{"formula": "gaseous PtOF", "case": "name: fluorooxoplatinum", "xc": "ωB97X-D3(BJ)", "remark": "a ground state's spin is unsure", "Pt–O separation [angstrom]": 1.743, "Pt–F separation [angstrom]": 1.902, "angle F-Pt-O [deg]": 180}
{"formula": "the gas-phase oxygen transfer Pt(CH3)2 + N2O → PtO(CH3)2 + N2", "xc": "ωB97X-D3(BJ)", "d(Pt–O) of the new bond in the first product [angstrom]": 1.73, "Pt–O Mayer bond order in the first product (new bond)": 1.66, "q_Hirshfeld(Pt) in product 1 [e]": 0.48}
{"formula": "gaseous PtO2", "xc": "PBE0-D3(BJ)", "Pt–O distance, centre to ligand [angstrom]": 1.678, "IAO atomic charge at the Pt center [e]": 1.05, "Bader charge on the central Pt [e]": 1.21}